compound & system & method & remark & result \\
\hline
Ni at the Σ7 (321)[-111] symmetric tilt grain boundary in fcc Rh & one solute atom per 0.81 nm² & r2SCAN meta-GGA & not checked against measurements; the host has moments that may be an artifact & surface binding energy of the solute relative to a substitutional site in bulk Rh, negative for binding, at the most stable site on either fracture surface -0.43 eV \\
W segregated to the coincidence interface between Rh(111) and TiN(001) & one solute per 1.00 nm² of interface, lattice-matched at 16:11 surface cells with a 4.3° twist, mismatch strain of 2.4% and -0.8% taken up by TiN & r2SCAN meta-GGA & not checked against measurements; an idealized interface, with no sites tried inside the TiN; the host has moments that may be an artifact & E$_{seg}$,FS (solute, bulk Rh substitutional site to Rh fracture surface, negative if bound) -0.34 eV \\